monoclinic Co3Al5 (Pm) by r²SCAN (remark: doubtful: it includes the strain energy of another functional's geometry) → enthalpy of formation -0.3 eV per atom
rhombohedral ordered Cd0.6Hg0.4Te (R3m) by Stillinger-Weber (force field) → bulk elastic modulus 42 GPa